r2SCAN gives wurtz-stannite Li2CdGeO4 (substrate: ZnO(10-10)) an in-plane strain for the best simple epitaxial match to (10−10)-oriented ZnO of 1.6 % and an area of the smallest interface cell matching the ZnO(10−10) substrate to within 2% of 67 Å².